First-principles data

Formula  Space group  System  Functional  Remark  Result
Ca2AuCu  Fm-3m  -  SCAN  -  cell volume per atom 22.4 Å³ per atom
hexagonal Cl3Pu  P63/m, no. 176  (0001) in-plane biaxial strain of +1.5%  BLYP+U  doubtful  electronic DOS in a window of about ±0.2 eV centered on the Fermi energy 1.133 states/eV per atom; spin polarisation in the vicinity of the Fermi level 100 %
monoclinic Cl2Cs2HfI4  C2/m, no. 12  -  PBEsol  -  mean clamped-ion dielectric constant 3.983; static refractive index n(0) averaged over directions 1.996
K3InBr4  I4/mmm  +3.6% biaxial strain in the (001) plane, other dimensions held  evGW@r²SCAN  -  calculated electronic band gap 5.15 eV
triclinic Ga2SSeTe2Zn  P1, no. 1  -  r2SCAN  -  mass density 5.082 g/cm^3; avg. NN distance rNN 2.427 angstrom; lattice parameter a 5.685 angstrom; b lattice parameter 5.796 angstrom; unit-cell parameter c 6.864 angstrom; mean separation ⟨d⟩ between sulfur and its 3 closest neighbors 2.333 angstrom
tetragonal AuC2K  P4/mmm, no. 123  -  HSE06+BSE  -  lowest direct exciton binding energy 0.755 eV
Hf2ZrGa3Al6  Fmmm  +0.8% biaxial strain in the (001) plane  PET-MAD-S 1.6 (machine-learned potential)  -  strain energy 1.932 meV per atom; mean in-plane stress σ∥ (positive = tensile) 2.203 GPa
monoclinic F8SrY2  C2/m, no. 12  uniaxially strained by -1.5% along [001], zero transverse strain  HISS  -  calculated electronic band gap 10.61 eV
tetragonal ordered HgS0.5Se0.5  P-4m2, no. 115  -  r2SCAN  -  calculated electronic band gap 0.00 eV
hexagonal MoNb2P5Ta2  P-6m2, no. 187  -  SCAN  doubtful: it includes the strain energy of another functional's geometry  heat of formation -0.93 eV per atom
trigonal AuNi2Sn2  P3m1, no. 156  at a pressure of 3 GPa  HSE12  -  electronic DOS in a window of about ±0.2 eV centered on the Fermi energy 0.262 states/eV per atom
hexagonal CSiTi2  P63/mmc, no. 194  -  OFR2  -  cell volume per atom 12.8 Å³ per atom